Computed values

We ran r2SCAN+rVV10 on C25H24AgN8O3P [P1] and found that its average Bader charge of Ag is 0.49 e, its average Bader charge of C is 0.14 e, its average Bader charge of P is 1.85 e, its average Bader charge of O is -0.59 e, its average Bader charge of N is -0.79 e and its average Bader charge of H is 0.10 e. When TeSe [Pmmn, #59] is calculated with r2SCAN+rVV10, the minimum Te–Se interatomic distance is 2.53 Å. We ran r2SCAN on Ni2Rh3Ir [P4/mmm, #123] and found that its electronic density of states at the Fermi level N(E_F) is 1.03 per eV per atom. When Y2RuO6 [P21/c, #14] is calculated with r2SCAN, the B/G ratio is 1.85, the longitudinal speed of sound is 5.17 km/s, the shear wave velocity is 2.90 km/s, the Debye velocity is 3.23 km/s, the Debye temperature θ_D is 411 K and the minimum phonon thermal conductivity is 1.1 W/m-K. When Ca4Pd3Ag2 [C2/m, #12] is calculated with r2SCAN, the Im ε_inter at ħω = 3 eV is 6.9 and the Im ε_inter at ħω = 5 eV is 4.1. When Rb2LaScSe4 [P2/m, #10] is calculated with r2SCAN+rVV10, the computed smallest direct band-gap energy E_g,dir is 1.99 eV. When NiZr2S4 [Fd-3m, #227] is calculated with r2SCAN, the nickel 3d density of states at the Fermi energy per eV per nickel atom is 0.69, the zirconium 4d density of states at the Fermi energy per eV per zirconium atom is 0.25 and the sulfur 3p density of states at the Fermi energy per eV per sulfur atom is 0.070. When Tl3Nd2HoS6 [C2/m, #12] is calculated with HSE06 (remark: 4f levels left out), the computed smallest direct band-gap energy E_g,dir is 2.64 eV, the computed band gap with SOC is 2.13 eV and the computed smallest direct gap including spin–orbit coupling (SOC) is 2.47 eV.